DFT results

Ru2CuAl3 (P4/mmm, tetragonal) was studied in optB86b-vdW, where its average DOS within approximately ±0.4 eV of the Fermi level equals 0.394 states/eV per atom.

Zr5TiO3 (P31m) was studied in r²SCAN, where its average DOS within approximately ±0.4 eV of the Fermi level equals 0.334 states/eV per atom, its highest Γ-point phonon frequency of the simulation cell equals 426.7 1/cm and its ΔE_mix vs. P-3m1 Ti2O and P-3m1 Zr2O equals 37.16 meV atom⁻¹.

Within LDA, Hf3TeSe (Cmcm) is found to have an average DOS within approximately ±0.4 eV of the Fermi level of 0.494 states/eV per atom.

Hf3ZrSe5Te3 (P3m1, trigonal) was studied in rev-vdW-DF2, where its average DOS within approximately ±0.4 eV of the Fermi level equals 0.230 states/eV per atom.

famatinite-type Cu3SbSe4 was studied in vdW-DF2, where its average DOS within approximately ±0.4 eV of the Fermi level equals 0.601 states/eV per atom.

Within LDA, A15 V3Ir (Pm-3n) is found to have an average DOS within approximately ±0.4 eV of the Fermi level of 0.796 states/eV per atom.

SnPb5C4Ge2 (P1) was studied in BEEF-vdW, where its average DOS within approximately ±0.4 eV of the Fermi level equals 0.218 states/eV per atom and its ΔE_mix vs. Imm2 Pb3C2Ge and Imm2 Sn3C2Ge equals 2.110 meV atom⁻¹.

CuCdZn5Se7 (R3m) was studied in GGA-PBEsol, where its average DOS within approximately ±0.4 eV of the Fermi level equals 0.229 states/eV per atom.

Within MS-PBEl, Nb6C2ON3 (Cm, monoclinic) is found to have an average DOS within approximately ±0.4 eV of the Fermi level of 0.150 states/eV per atom.

Within r²SCAN+rVV10, Zr2C (C2/m, monoclinic) is found to have an average DOS within approximately ±0.4 eV of the Fermi level of 0.554 states/eV per atom.

ordered Mg0.25Zn1.75Si (P-43m, cubic) was studied in BEEF-vdW (remark: doubtful), where its average DOS within approximately ±0.4 eV of the Fermi level equals 0.243 states/eV per atom.

In3GaSb2As6 (P3m1, trigonal) was studied in r²SCAN, where its average DOS within approximately ±0.4 eV of the Fermi level equals 0.157 states/eV per atom.

Within GGA-PBEsol, Ti2CuAl3 (R-3m, rhombohedral) is found to have an average DOS within approximately ±0.4 eV of the Fermi level of 0.855 states/eV per atom, an electron spin polarization in an energy window around EF of -3.02 %, a highest Γ-point phonon frequency of the simulation cell of 541.0 1/cm and a largest local spin magnetic moment μ_spin of 0.155 μ_B.

Within HSE, Ti4Co2AlGa5 (I4mm, tetragonal) is found to have an average DOS within approximately ±0.4 eV of the Fermi level of 0.461 states/eV per atom, an electron spin polarization in an energy window around EF of -21.14 % and a largest local spin magnetic moment μ_spin of 1.425 μ_B.

Within LDA, Nb3IrNi2 (P4/mmm, tetragonal) is found to have an average DOS within approximately ±0.4 eV of the Fermi level of 0.926 states/eV per atom.

Fe6AlGaSi4 (I4/mmm, tetragonal) (+3% uniaxial strain along [001]) was studied in HSEsol, where its average DOS within approximately ±0.4 eV of the Fermi level equals 0.188 states/eV per atom, its E(ε) − E(0) equals 11.62 meV atom⁻¹ and its σ (uniaxial, tension positive) equals 11.85 GPa.